First-principles data

## an O vacancy with added H and F near the interface of amorphous SiO2 on amorphous InGaZnO4, 2.2 Å into the amorphous InGaZnO4 from interface 1
HSE06 results
remark: one site in one model
net spin moment (charge state +2): 0.00 μB